Calculated properties

| Formula | System | Method | Remark | Result |
|---|---|---|---|---|
| slab of Pca2_1 Hf₀.₅Zr₀.₅O₂(111) in contact on both sides with the (111) surface of short-circuited iridium electrodes | 6 cation planes thick, ordered alloy, fcc Ir strained to fit the film, abrupt single-domain model, polarization counted from cubic fluorite, with 1/2 F added for each outermost cation at its top interface, polarized toward the top interface | r²SCAN+rVV10 | the same calculation in HSE06 missed its lab check | conduction-band offset from the electrode Fermi level (P away from the interface) 2.21 eV; n-type SBH (polarization into the interface) 2.48 eV; depth of the valence-band maximum below the electrode Fermi level (P away from the interface) 2.44 eV; hole Schottky barrier height with polarization pointing toward the interface 2.17 eV |
| shorted capacitor of wurtzite Al0.67Sc0.33N (0001) on Pt(111) and under Zr-ended ZrN(111) | 8 cation planes thick, ordered alloy with zigzag chains of the rarer cation, fcc Pt and rock-salt ZrN strained to fit the film, abrupt single-domain model, polarized toward the top interface | TASK on r²SCAN+rVV10 geometries | the same calculation in HSE06 missed its lab check | conduction-band offset from the electrode Fermi level (P away from the interface) 2.15 eV; n-type SBH (polarization into the interface) 0.69 eV; depth of the valence-band maximum below the electrode Fermi level (P away from the interface) 1.50 eV; hole Schottky barrier height with polarization pointing toward the interface 2.95 eV |
| zero-bias junction of FE Hf₀.₅Zr₀.₅O₂(001) (Pca2_1) with Ta-terminated TaN(111) on both sides | 8 cation planes thick, ordered alloy, rock-salt TaN strained to fit the film, abrupt single-domain model, polarization counted from cubic fluorite, with 1 O added for each outermost cation at its top interface, polarized toward the top interface | spin-polarized r²SCAN+rVV10 on geometries relaxed without spin | the same calculation in HSE06 missed its lab check; an electrode reconstructed | conduction-band offset from the electrode Fermi level (P away from the interface) 0.98 eV; n-type SBH (polarization into the interface) 0.69 eV; depth of the valence-band maximum below the electrode Fermi level (P away from the interface) 3.64 eV; hole Schottky barrier height with polarization pointing toward the interface 3.93 eV |
| short-circuited Mo(110)/Pca2_1-ZrO₂(001)/Mo(110) heterostructure | 8 cation planes thick, bcc Mo strained to fit the film, abrupt single-domain model, polarization counted from cubic fluorite, with 1/2 F added for each outermost cation at its top interface, polarized toward the top interface | HSE06 band edges on the r²SCAN+rVV10 line-up | this method missed its lab check | conduction-band offset from the electrode Fermi level (P away from the interface) 1.82 eV; n-type SBH (polarization into the interface) 1.95 eV; depth of the valence-band maximum below the electrode Fermi level (P away from the interface) 3.71 eV; hole Schottky barrier height with polarization pointing toward the interface 3.59 eV |
| wurtzite AlN(0001) capacitor with short-circuited Ni(001) electrodes | 8 cation planes thick, fcc Ni strained to fit the film, abrupt single-domain model | RPBE on r²SCAN+rVV10 geometries | the same calculation in HSE06 missed its lab check; the electrode is strained by up to 5.8% | conduction-band offset from the electrode Fermi level (P away from the interface) 2.59 eV; n-type SBH (polarization into the interface) 2.71 eV; depth of the valence-band maximum below the electrode Fermi level (P away from the interface) 1.75 eV; hole Schottky barrier height with polarization pointing toward the interface 1.63 eV |
| wurtzite Ga₀.₆₇Sc₀.₃₃N(0001) film sandwiched between N-terminated VN(111) electrodes under short-circuit conditions | 8 cation planes thick, ordered alloy with zigzag chains of the rarer cation, rock-salt VN strained to fit the film, abrupt single-domain model | LDA on r²SCAN+rVV10 geometries | the same calculation in HSE06 missed its lab check; an electrode reconstructed | conduction-band offset from the electrode Fermi level (P away from the interface) 2.34 eV; n-type SBH (polarization into the interface) 2.00 eV; depth of the valence-band maximum below the electrode Fermi level (P away from the interface) 0.72 eV; hole Schottky barrier height with polarization pointing toward the interface 1.06 eV |
| metal–ferroelectric–metal stack (P4mm PbZr₀.₅Ti₀.₅O₃ (001) film, RuO₂ (101) electrodes with O termination, short-circuited) | 11 cation planes thick, ending in (Zr,Ti)O2, ordered alloy, rutile RuO2 strained to fit the film, abrupt single-domain model | LDA on r²SCAN+rVV10 geometries | the same calculation in HSE06 missed its lab check; the electrode is strained by up to 5.5%; an electrode reconstructed; sensitive to spin | conduction-band offset from the electrode Fermi level (P away from the interface) 1.89 eV; n-type SBH (polarization into the interface) 0.84 eV; depth of the valence-band maximum below the electrode Fermi level (P away from the interface) 0.48 eV; hole Schottky barrier height with polarization pointing toward the interface 1.53 eV |
| short-circuited Zr(0001)/wurtzite Zn₀.₆₇Mg₀.₃₃O(0001)/Zr(0001) capacitor | 8 cation planes thick, ordered alloy with zigzag chains of the rarer cation, hcp Zr strained to fit the film, single domain | LDA on r²SCAN+rVV10 geometries | the same calculation in HSE06 missed its lab check; an interface reacted; carriers spilled into the film in r2SCAN+rVV10, so barriers and fields reflect a pinned band edge, not the interface | conduction-band offset from the electrode Fermi level (P away from the interface) -0.90 eV; n-type SBH (polarization into the interface) -0.19 eV; depth of the valence-band maximum below the electrode Fermi level (P away from the interface) 2.54 eV; hole Schottky barrier height with polarization pointing toward the interface 1.84 eV |
| a shorted capacitor of polar (Pca21) HfO2 (001) between Ti-ended TiN(111) electrodes | 8 cation planes thick, rock-salt TiN strained to fit the film, abrupt single-domain model, polarization counted from cubic fluorite, with 1 O added for each outermost cation at its top interface, polarized away from the top interface | PBEsol with a finer k-mesh on r²SCAN+rVV10 geometries | the same calculation in HSE06 missed its lab check | conduction-band offset from the electrode Fermi level (P away from the interface) 1.35 eV; n-type SBH (polarization into the interface) 1.11 eV; depth of the valence-band maximum below the electrode Fermi level (P away from the interface) 3.03 eV; hole Schottky barrier height with polarization pointing toward the interface 3.26 eV |
| short-circuited W(110)/Pca2_1-ZrO₂(001)/W(110) heterostructure | 8 cation planes thick, bcc W strained to fit the film, abrupt single-domain model, polarization counted from cubic fluorite, with 1 O added for each outermost cation at its top interface, polarized toward the top interface | PBEsol on r²SCAN+rVV10 geometries | the same calculation in HSE06 missed its lab check | conduction-band offset from the electrode Fermi level (P away from the interface) 1.28 eV; n-type SBH (polarization into the interface) 1.09 eV; depth of the valence-band maximum below the electrode Fermi level (P away from the interface) 2.56 eV; hole Schottky barrier height with polarization pointing toward the interface 2.76 eV |
| zero-bias junction of FE HfO₂(001) (Pca2_1) with N-terminated WN(0001) on both sides | 8 cation planes thick, NiAs-type WN strained to fit the film, abrupt single-domain model, polarization counted from cubic fluorite | PBEsol on r²SCAN+rVV10 geometries | the same calculation in HSE06 missed its lab check; the electrode is strained by up to 6.7%; an electrode reconstructed | conduction-band offset from the electrode Fermi level (P away from the interface) 1.48 eV; hole Schottky barrier height with polarization pointing toward the interface 0.03 eV |
| tetragonal P4mm PbZr₀.₅Ti₀.₅O₃(001) slab between two Ni-terminated NiAl(001) contacts held at the same potential | 17 cation planes thick, ending in PbO, ordered alloy, CsCl-type NiAl strained to fit the film, abrupt single-domain model | HSE06 band edges on the r²SCAN+rVV10 line-up | this method missed its lab check | conduction-band offset from the electrode Fermi level (P away from the interface) 1.77 eV; n-type SBH (polarization into the interface) 1.04 eV; depth of the valence-band maximum below the electrode Fermi level (P away from the interface) 1.77 eV; hole Schottky barrier height with polarization pointing toward the interface 2.49 eV |
| shorted capacitor of tetragonal (P4mm) PbTiO₃ (001) on SrO-ended SrRuO₃(001) and under Pt(001) | 17 cation planes thick, ending in TiO2, cubic perovskite SrRuO3 and fcc Pt strained to fit the film, abrupt single-domain model, polarized away from the top interface | r²SCAN+rVV10 | the same calculation in HSE06 missed its lab check; carriers spilled into the film in r2SCAN+rVV10, so barriers and fields reflect a pinned band edge, not the interface | conduction-band offset from the electrode Fermi level (P away from the interface) 0.68 eV; n-type SBH (polarization into the interface) -0.38 eV; depth of the valence-band maximum below the electrode Fermi level (P away from the interface) 1.30 eV; hole Schottky barrier height with polarization pointing toward the interface 2.37 eV |
| MFM capacitor at 0 V (ferroelectric: tetragonal P4mm PbZr₀.₅Ti₀.₅O₃ (001), both electrodes: Ni (001)) | 17 cation planes thick, ending in (Zr,Ti)O2, ordered alloy, fcc Ni strained to fit the film, abrupt single-domain model | RPBE on r²SCAN+rVV10 geometries | the same calculation in HSE06 missed its lab check; carriers spilled into the film in r2SCAN+rVV10, so barriers and fields reflect a pinned band edge, not the interface | conduction-band offset from the electrode Fermi level (P away from the interface) 1.28 eV; n-type SBH (polarization into the interface) -0.20 eV; depth of the valence-band maximum below the electrode Fermi level (P away from the interface) 1.24 eV; hole Schottky barrier height with polarization pointing toward the interface 2.72 eV |
| short-circuited Pd(110)/Pca2_1-Hf₀.₅Zr₀.₅O₂(001)/Pd(110) heterostructure | 8 cation planes thick, ordered alloy, fcc Pd strained to fit the film, abrupt single-domain model, polarization counted from cubic fluorite | PBEsol with a finer k-mesh on r²SCAN+rVV10 geometries | the same calculation in HSE06 missed its lab check; an electrode reconstructed | conduction-band offset from the electrode Fermi level (P away from the interface) 2.21 eV; n-type SBH (polarization into the interface) 2.70 eV; depth of the valence-band maximum below the electrode Fermi level (P away from the interface) 1.83 eV; hole Schottky barrier height with polarization pointing toward the interface 1.33 eV |
| wurtzite Al₀.₆₇Sc₀.₃₃N(0001) grown on Pt(111) and capped with Pd(111), under short-circuit conditions | 8 cation planes thick, ordered alloy with zigzag chains of the rarer cation, fcc Pt and fcc Pd strained to fit the film, abrupt single-domain model, polarized toward the top interface | TASK on r²SCAN+rVV10 geometries | the same calculation in HSE06 missed its lab check | conduction-band offset from the electrode Fermi level (P away from the interface) 2.30 eV; n-type SBH (polarization into the interface) 2.25 eV; depth of the valence-band maximum below the electrode Fermi level (P away from the interface) 1.61 eV; hole Schottky barrier height with polarization pointing toward the interface 1.66 eV |
| a shorted capacitor of tetragonal (P4mm) PbTiO3 (001) on SrO-ended SrRuO3(001) and under SrO-ended SrMoO3(001) | 17 cation planes thick, ending in TiO2, cubic perovskite SrRuO3 and cubic perovskite SrMoO3 strained to fit the film, abrupt single-domain model, polarized away from the top interface, reached by spontaneous reversal from the opposite polarity | r²SCAN+rVV10 | the same calculation in HSE06 missed its lab check; carriers spilled into the film in r2SCAN+rVV10, so barriers and fields reflect a pinned band edge, not the interface | conduction-band offset from the electrode Fermi level (P away from the interface) 0.76 eV; n-type SBH (polarization into the interface) -0.32 eV; depth of the valence-band maximum below the electrode Fermi level (P away from the interface) 1.21 eV; hole Schottky barrier height with polarization pointing toward the interface 2.30 eV |
| wurtzite Al₀.₇₅Sc₀.₂₅N(0001) capacitor with short-circuited V(110) electrodes | 8 cation planes thick, ordered alloy with zigzag chains of the rarer cation, bcc V strained to fit the film, single domain | PBEsol on r²SCAN+rVV10 geometries | the same calculation in HSE06 missed its lab check; the electrode is strained by up to 5.3%; an interface reacted | conduction-band offset from the electrode Fermi level (P away from the interface) 0.93 eV; n-type SBH (polarization into the interface) 1.44 eV; depth of the valence-band maximum below the electrode Fermi level (P away from the interface) 2.70 eV; hole Schottky barrier height with polarization pointing toward the interface 2.19 eV |
| a shorted capacitor of wurtzite Al0.67Sc0.33N (0001) on Pt(111) and under W(110) | 8 cation planes thick, ordered alloy with zigzag chains of the rarer cation, fcc Pt and bcc W strained to fit the film, abrupt single-domain model, polarized toward the top interface | r²SCAN+rVV10 | the same calculation in HSE06 missed its lab check; an electrode reconstructed | conduction-band offset from the electrode Fermi level (P away from the interface) 1.81 eV; n-type SBH (polarization into the interface) 1.44 eV; depth of the valence-band maximum below the electrode Fermi level (P away from the interface) 1.42 eV; hole Schottky barrier height with polarization pointing toward the interface 1.78 eV |
| zero-bias junction of FE Hf₀.₅Zr₀.₅O₂(001) (Pca2_1) with Ti-terminated TiN(111) on both sides | 8 cation planes thick, ordered alloy, rock-salt TiN strained to fit the film, abrupt single-domain model, polarization counted from cubic fluorite, with 1/2 O added and 1/2 H added for each outermost cation at its top interface, polarized away from the top interface | r²SCAN+rVV10 | the same calculation in HSE06 missed its lab check; the film became distorted at an interface | conduction-band offset from the electrode Fermi level (P away from the interface) 0.78 eV; n-type SBH (polarization into the interface) 0.35 eV; depth of the valence-band maximum below the electrode Fermi level (P away from the interface) 3.80 eV; hole Schottky barrier height with polarization pointing toward the interface 4.23 eV |
| zero-bias junction of FE HfO₂(001) (Pca2_1) with Zr-terminated ZrB₂(0001) on both sides | 8 cation planes thick, AlB2-type ZrB2 strained to fit the film, abrupt single-domain model, polarization counted from cubic fluorite | TASK on r²SCAN+rVV10 geometries | the same calculation in HSE06 missed its lab check | conduction-band offset from the electrode Fermi level (P away from the interface) 1.51 eV; n-type SBH (polarization into the interface) 0.84 eV; depth of the valence-band maximum below the electrode Fermi level (P away from the interface) 4.29 eV; hole Schottky barrier height with polarization pointing toward the interface 4.97 eV |
| short-circuited Ru(0001)/Pca2_1-ZrO₂(111)/Ru(0001) heterostructure | 6 cation planes thick, hcp Ru strained to fit the film, abrupt single-domain model, polarization counted from cubic fluorite, with 1/2 O added for each outermost cation at its top interface, polarized away from the top interface | LDA on r²SCAN+rVV10 geometries | the same calculation in HSE06 missed its lab check | conduction-band offset from the electrode Fermi level (P away from the interface) 1.76 eV; n-type SBH (polarization into the interface) 1.58 eV; depth of the valence-band maximum below the electrode Fermi level (P away from the interface) 2.01 eV; hole Schottky barrier height with polarization pointing toward the interface 2.19 eV |
| a shorted capacitor of wurtzite Al0.67Sc0.33N (0001) between Pt(111) electrodes | 8 cation planes thick, ordered alloy with zigzag chains of the rarer cation, fcc Pt strained to fit the film, abrupt single-domain model, with Nb in place of the metal of the electrode's first plane at its top interface, polarized toward the top interface | LDA on r²SCAN+rVV10 geometries | the same calculation in HSE06 missed its lab check; an electrode reconstructed | conduction-band offset from the electrode Fermi level (P away from the interface) 1.49 eV; n-type SBH (polarization into the interface) 1.32 eV; depth of the valence-band maximum below the electrode Fermi level (P away from the interface) 1.23 eV; hole Schottky barrier height with polarization pointing toward the interface 1.40 eV |
| shorted capacitor of monoclinic (P21/c) ZrO2 (001) between Ni(001) electrodes | 8 cation planes thick, clamped to the polar phase's lattice, twofold axis a along the polar phase's long axis, fcc Ni strained to fit the film, abrupt single-domain model | RPBE on r²SCAN+rVV10 geometries | the same calculation in HSE06 missed its lab check | interfacial EC − EF (top and bottom average) 1.00 eV; average p-type Schottky barrier height of the two interfaces 2.77 eV |
| wurtzite Al₀.₈₆Sc₀.₁₄N(0001) capacitor with short-circuited Ir(111) electrodes | 8 cation planes thick, ordered alloy with zigzag chains of the rarer cation, fcc Ir strained to fit the film, abrupt single-domain model | RPBE on r²SCAN+rVV10 geometries | the same calculation in HSE06 missed its lab check | conduction-band offset from the electrode Fermi level (P away from the interface) 1.98 eV; n-type SBH (polarization into the interface) 2.28 eV; depth of the valence-band maximum below the electrode Fermi level (P away from the interface) 1.56 eV; hole Schottky barrier height with polarization pointing toward the interface 1.26 eV |
| zero-bias junction of FE HfO₂(001) (Pca2_1) with N-terminated TaN(111) on both sides | 8 cation planes thick, rock-salt TaN strained to fit the film, abrupt single-domain model, polarization counted from cubic fluorite | PBEsol with a finer k-mesh on r²SCAN+rVV10 geometries | the same calculation in HSE06 missed its lab check; an electrode reconstructed | conduction-band offset from the electrode Fermi level (P away from the interface) 1.32 eV; n-type SBH (polarization into the interface) 3.24 eV; hole Schottky barrier height with polarization pointing toward the interface 1.25 eV |
| shorted capacitor of tetragonal (P4mm) PbTiO₃ (001) on SrO-ended SrRuO₃(001) and under Pd(001) | 17 cation planes thick, ending in TiO2, cubic perovskite SrRuO3 and fcc Pd strained to fit the film, abrupt single-domain model, polarized away from the top interface | PBEsol with a finer k-mesh on r²SCAN+rVV10 geometries | the same calculation in HSE06 missed its lab check; carriers spilled into the film in r2SCAN+rVV10, so barriers and fields reflect a pinned band edge, not the interface | conduction-band offset from the electrode Fermi level (P away from the interface) 0.79 eV; n-type SBH (polarization into the interface) -0.26 eV; depth of the valence-band maximum below the electrode Fermi level (P away from the interface) 0.84 eV; hole Schottky barrier height with polarization pointing toward the interface 1.90 eV |
| a shorted capacitor of polar (Pca21) Hf0.5Zr0.5O2 (111) between Pt(111) electrodes | 6 cation planes thick, ordered alloy, fcc Pt strained to fit the film, abrupt single-domain model, polarization counted from cubic fluorite, with 1/2 O added for each outermost cation at its top interface, polarized toward the top interface | LDA on r²SCAN+rVV10 geometries | the same calculation in HSE06 missed its lab check; an electrode reconstructed; the film became distorted at an interface | conduction-band offset from the electrode Fermi level (P away from the interface) 2.27 eV; n-type SBH (polarization into the interface) 3.11 eV; depth of the valence-band maximum below the electrode Fermi level (P away from the interface) 1.75 eV; hole Schottky barrier height with polarization pointing toward the interface 0.90 eV |
| short-circuited Ru(0001)/wurtzite Al₀.₆₇Sc₀.₃₃N(0001)/Ru(0001) capacitor | 8 cation planes thick, ordered alloy with zigzag chains of the rarer cation, hcp Ru strained to fit the film, abrupt single-domain model, with 1/3 N added for each outermost cation at its top interface, polarized away from the top interface | PBEsol with a finer k-mesh on r²SCAN+rVV10 geometries | the same calculation in HSE06 missed its lab check | conduction-band offset from the electrode Fermi level (P away from the interface) 1.64 eV; n-type SBH (polarization into the interface) 1.38 eV; depth of the valence-band maximum below the electrode Fermi level (P away from the interface) 1.11 eV; hole Schottky barrier height with polarization pointing toward the interface 1.37 eV |
| shorted capacitor of tetragonal (P4mm) BaTiO₃ (001) on SrO-ended SrRuO₃(001) and under Ag(001) | 17 cation planes thick, ending in TiO2, cubic perovskite SrRuO3 and fcc Ag strained to fit the film, abrupt single-domain model, polarized away from the top interface | TASK on r²SCAN+rVV10 geometries | the same calculation in HSE06 missed its lab check; sensitive to spin; carriers spilled into the film in r2SCAN+rVV10, so barriers and fields reflect a pinned band edge, not the interface | conduction-band offset from the electrode Fermi level (P away from the interface) -0.01 eV; n-type SBH (polarization into the interface) 0.22 eV; depth of the valence-band maximum below the electrode Fermi level (P away from the interface) 2.64 eV; hole Schottky barrier height with polarization pointing toward the interface 2.41 eV |
| a shorted capacitor of wurtzite AlN (0001) between Ti-ended TiN(111) electrodes | 8 cation planes thick, rock-salt TiN strained to fit the film, abrupt single-domain model, with 2/3 N added for each outermost cation at its top interface, polarized toward the top interface | PBEsol with a finer k-mesh on r²SCAN+rVV10 geometries | the same calculation in HSE06 missed its lab check | conduction-band offset from the electrode Fermi level (P away from the interface) 1.81 eV; n-type SBH (polarization into the interface) 2.57 eV; depth of the valence-band maximum below the electrode Fermi level (P away from the interface) 2.43 eV; hole Schottky barrier height with polarization pointing toward the interface 1.67 eV |
| slab of Pca2_1 HfO₂(111) in contact on both sides with the (111) surface of short-circuited vanadium electrodes | 6 cation planes thick, bcc V strained to fit the film, abrupt single-domain model, polarization counted from cubic fluorite | r²SCAN+rVV10 | the same calculation in HSE06 missed its lab check; an electrode reconstructed | conduction-band offset from the electrode Fermi level (P away from the interface) 1.27 eV; n-type SBH (polarization into the interface) 1.45 eV; depth of the valence-band maximum below the electrode Fermi level (P away from the interface) 3.67 eV; hole Schottky barrier height with polarization pointing toward the interface 3.49 eV |